First-principles data

Pd₂Ge [Pnma, orthorhombic] by GGA-PBE => average volume per atom 16 Å³ per atom
NbWAl6 [P4/mmm] by r²SCAN => average volume per atom 15 Å³ per atom
LaNiAl₃ [I4mm, tetragonal] by GGA-PBEsol => mean density of states in a window of roughly ±0.2 eV centred on EF 0.560 states/eV per atom
MgVAsO6 [Cm], +1.5% uniaxial strain along [001] by r²SCAN => strain energy 0.767 meV atom⁻¹, σ (uniaxial, tension positive) 1.566 GPa